{"formula": "CaCu4In2Sn", "sg": "R-3m", "xc": "PET-OMat-S (machine-learned potential)", "bulk modulus [GPa]": 54}
{"formula": "Ba2CuP2", "sg": "Cmc2_1", "xc": "PET-OMAD-S (machine-learned potential)", "volume [Å3/atom]": 28.3}
{"formula": "Rh7Sn3", "sg": "C2/m", "case": "+3% uniaxial strain along [010], other dimensions held", "xc": "MACE-MPA-0 (machine-learned potential)", "energy difference ΔE with respect to the unstrained lattice [meV per atom]": 10.14, "applied uniaxial stress (σ > 0 for tension) [GPa]": 6.513}
{"formula": "Sc2MnZn", "sg": "Cmmm", "case": "parallel spins", "xc": "WC", "volume [Å3/atom]": 16.9}
{"formula": "TaTi2C", "sg": "Cmmm", "xc": "PBEsol", "E_form [eV atom⁻¹]": -0.44}
{"formula": "Co3PdPt2", "sg": "Amm2", "case": "ferromagnetic configuration", "xc": "HSE06", "net spin moment [μ_B/atom]": 1.25}
{"formula": "CaH2F4", "sg": "Fddd", "xc": "DD-RSH-CAM", "theoretical electronic band gap [eV]": 14.41}
{"formula": "Ge2Bi2Se5", "case": "2D sheet, both in-plane lattice constants changed by +0.5%", "xc": "HSE06", "E_vac − E_CBM [eV]": 4.88}